First-principles data

Compound, Symmetry, System, Functional, Remark, Result
Sr3As2, P-3m1, "Ge(As) defect, 1 in 12", HSE06, -, computed energy gap between occupied and unoccupied states 0.446 eV; M_tot per cell 1 μ_B; max. atomic spin moment m_s 0.241 μ_B
Sc5TiRu6, Cmmm, "neutral Ru-on-Sc antisite (site 3 of 3), 36-atom cell, from the pure elements", r²SCAN, -, E_f 1.37 eV
BaMg5Al2, Immm, "Sr(Ba) defect, 12.5% Sr", optB88-vdW, -, density of states within about 0.4 eV of the Fermi energy 0.384 states/eV per atom
PVS4, C2/m, "two-dimensional (2D) nanosheet, 1 layer", HSE06+D3(BJ), -, max. atomic spin moment m_s 1.897 μ_B
Ru2Si, C2/m, "(001) surface, 16.2 Å film", HSE12s, doubtful: it includes the strain energy of another functional's geometry, E_surf 2.45 J/m²
SrRh2As2, P21/c, -, OFR2, -, density of states within about 0.4 eV of the Fermi energy 0.428 states/eV per atom
PdGaAl (100), I4mm, 5.0 Å film, HISS, -, computed band gap 0.00 eV
Cs2InBiI6, R-3, "Pb(Bi) defect, 1 in 4", PET-OMat-S (machine-learned potential), -, substitution energy E_sub -0.48 eV